Task: estimate the DFT (r2SCAN) result for Mo<sub>2</sub>WTa<sub>2</sub> (#107) (biaxially strained by -0.75% in the (001) plane).
Answer: density of states within about 0.2 eV of the Fermi level 0.480 states/eV per atom

Q: What does SevenNet-l3i5+D3(BJ) (machine-learned potential) give for Ni2In-type Rb2S (P63/mmc)?
A: The formation energy is -1.08 eV/atom.
When Rb2S (Fm-3m) is measured, the formation enthalpy is -83.2 kcal/mol (298 K).

Task: estimate the DFT (PBEsol) result for TiHfPb<sub>2</sub>O<sub>6</sub> (#225) (biaxially strained by -0.75% in the (001) plane).
Answer: energy relative to the unstrained cell 1.846 meV/atom and mean in-plane stress, positive in tension -2.863 GPa

Task: estimate the DFT (PBEsol) result for 21R-SiC (R3m) (+1.5% uniaxial strain along [0001]).
Answer: lattice constant a 3.077 Å, lattice constant c 53.69 Å, density 3.177 g/cm³, mean distance to the nearest neighbour 1.890 Å, shortest distance from Si to its first shell of neighbours 1.889 Å and longest distance from Si to its first shell of neighbours 1.915 Å
In the lab, unstrained SiC (21R, R3m) shows a = 3.08, c = 52.89 Å. In the lab, unstrained SiC (hexagonal, P63mc) shows a density of 3.17 g/cm³ (single crystal).